{"formula": "PtCu6", "sg": "I4/mmm, #139", "case": "neutral vacant platinum site, periodic cell with 35 atoms", "xc": "DFT-HSE06", "N(E) within ~0.4 eV of EF [states/eV per atom]": 0.249}
{"formula": "MoSi2-type Au2Al", "case": "(101) facet, 12.4 Å slab", "xc": "DFT-r2SCAN", "electron work function [eV]": 4.68}
{"formula": "tetragonal pentatantalum trisilicide", "case": "lead-for-silicon substitution (9-fold site), x_Pb = 8.33%", "xc": "DFT-r2SCAN", "lattice constant a [Å]": 6.588, "unit-cell edge length c [Å]": 11.93, "mean dopant-site bond length (CN = 9) [Å]": 2.735, "ΔV/V (per-atom volumes) [%]": 2.485}
{"formula": "TiNiCuAl", "sg": "F-43m, #216", "case": "(110) facet, 6.2 Å slab", "xc": "DFT-PBEsol", "surface energy γ [J m-2]": 2.09}
{"formula": "V6AlGe", "sg": "Pm-3, #200", "xc": "DFT-r2SCAN", "lattice constant a [Å]": 4.759}
{"formula": "RuRh2NiAl4", "sg": "Amm2", "case": "Li substituting for Ni, 1 in 4", "xc": "DFT-HSE06", "ΔE_sub [eV]": 1.18}
{"formula": "Au4AgSn", "case": "thin (010)-oriented layer, ≈13-Å-thick layer with the outermost Au substituted by Co, indices in the ordered crystal's lattice basis", "xc": "DFT-PBEsol", "electron work function [eV]": 4.62}
{"formula": "La2Fe2Al2C", "sg": "C2/m, #12", "case": "(010) facet, 8.4 Å slab", "xc": "DFT-HSE06", "remark": "doubtful: it includes the strain energy of another functional's geometry", "surface energy γ [J m-2]": 1.67}
{"formula": "Ir4Ag3", "sg": "Fmmm, #69", "xc": "DFT-PBEsol", "N(E) within ~0.4 eV of EF [states/eV per atom]": 0.743}
{"formula": "Nb2Ti3C5", "sg": "C2/m, #12", "case": "neutral hydrogen interstitial defect, periodic cell with 30 atoms", "xc": "DFT (LDA)", "N(E) within ~0.4 eV of EF [states/eV per atom]": 0.299}
{"formula": "Ti4RhPd", "sg": "P4/mmm, #123", "xc": "PET-MAD-S 1.6 (machine-learned potential)", "V/N [A^3/atom]": 15.6}
{"formula": "InGaBP3", "sg": "Cm, #8", "case": "neutral vacant indium site, pure-element reservoirs, 36-atom supercell", "xc": "r2SCAN+D3(BJ)-ATM", "energy of formation [eV]": 3.16}
{"formula": "HfZrIr4", "sg": "F-43m", "xc": "RPA@r2SCAN", "formation energy per atom [eV/atom]": -0.66}
{"formula": "HgIn4As4Se", "sg": "R3m, #160", "case": "(11-20) facet, 4.3 Å slab", "xc": "AM05", "remark": "doubtful: it includes the strain energy of another functional's geometry", "surface energy γ [J m-2]": 0.34}
{"formula": "MgSc2MnO6", "sg": "R-3, #148", "case": "(11-20) facet, 5.3 Å slab", "xc": "DFT-HSE06", "conduction band minimum below the vacuum level [eV]": 4.28}
{"formula": "RbReO4 (rubidium perrhenate)", "sg": "I4_1/a, #88", "case": "(001) facet, 16.2 Å slab", "xc": "DFT-HSE06", "ionization energy [eV]": 8.69}
{"formula": "MgY8S4", "sg": "I4/m, #87", "case": "(101) facet, 11.0 Å slab", "xc": "DFT (LDA)", "N(E) within ~0.2 eV of EF [states/eV per atom]": 0.910}
{"formula": "Cd2HgSe2Te", "sg": "Imm2, #44", "case": "(010) facet, 11.1 Å slab", "xc": "mBEEF", "remark": "doubtful: it includes the strain energy of another functional's geometry", "surface energy γ [J m-2]": 0.23}
{"formula": "Zr2NiAsP", "sg": "P63/mmc", "xc": "DFT-r2SCAN", "N(E) within ~0.4 eV of EF [states/eV per atom]": 0.264}
{"formula": "NbSn4S6Se4", "sg": "P3m1, #156", "case": "bromine-for-sulfur substitution (site 2 of 6), sublattice concentration 1/24", "xc": "r2SCAN+D3(BJ)", "lattice constant a [Å]": 3.677, "unit-cell edge length c [Å]": 30.37, "mean dopant-site bond length (CN = 3) [Å]": 2.838, "ΔV/V (per-atom volumes) [%]": 0.944}
{"formula": "TiVRuSn", "sg": "F-43m, #216", "case": "(110) facet, 8.9 Å slab", "xc": "DFT (LDA)", "N(E) within ~0.2 eV of EF [states/eV per atom]": 1.026, "spin polarisation in the vicinity of the Fermi level [%]": 20.04, "maximum spin magnetic moment on a single atom [Bohr magnetons]": 2.041}
{"formula": "YSc4AlN6", "sg": "Cm, #8", "xc": "SCAN", "calculated maximum gap around the Fermi energy [eV]": 0.642, "calculated energy of the lowest unoccupied state relative to the highest occupied state [eV]": 0.642}
{"formula": "CaRh2GaGe", "sg": "I4mm", "case": "(100) surface, 4.2 Å film", "xc": "DFT-HSE06", "electron work function [eV]": 4.06}
{"formula": "ilmenite zinc metastannate", "case": "chromium-for-tin substitution, sublattice concentration 1/8", "xc": "DFT-r2SCAN", "calculated energy of the lowest unoccupied state relative to the highest occupied state [eV]": 0.702}